DFT results

We ran r2SCAN+rVV10 on BaBiZnF7 (space group P21/c) and found that its highest value of the Brillouin figure n⁷p²/(ρv) is 170 10⁻⁹ m² s/kg and its maximum stress-optic coefficient is 10.2 per TPa.